Calculated properties

compound & system & theory & near-Fermi-level density of states (DOS, window half-width ≈ 0.2 eV) [states/eV per atom] & spin polarization near the Fermi level [%] & maximum local spin moment [μ_B] \\
\hline
Co & film with its surfaces parallel to the (10-10) planes, around 11 Å in thickness & PBEsol & 0.926 & -66.50 & 1.836 \\